Calculations on ScTi5N4 in C2/m with r2SCAN+DMFT at 600 K with no U on the anions, paramagnetic, from the conductivity under 0.5 eV yield a DMFT plasma frequency from the optical conductivity below 0.5 eV of 3.58 eV.
Calculations on MnP-type FeAs in Pnma with r2SCAN+DMFT at 600 K with no U on the anions and a fixed double counting, paramagnetic, from the conductivity under 0.5 eV yield a DMFT plasma frequency from the optical conductivity below 0.5 eV of 2.99 eV.
With r2SCAN+DMFT at 600 K with a fixed double counting, paramagnetic, from the conductivity under 0.5 eV, we obtain for manganese iron silicide (Mn3Fe2Si3) in Pn-3m (double counting: fixed, bands: r2scan, kelvin: 600, wavelength: 5000) a DMFT plasma frequency from the optical conductivity below 0.5 eV of 2.80 eV.
With r2SCAN+DMFT at 600 K with no U on the anions and a fixed double counting, paramagnetic, from the conductivity under 0.5 eV, we obtain for Sr2Co2Ge2N in C2/m a DMFT plasma frequency from the optical conductivity below 0.5 eV of 3.55 eV.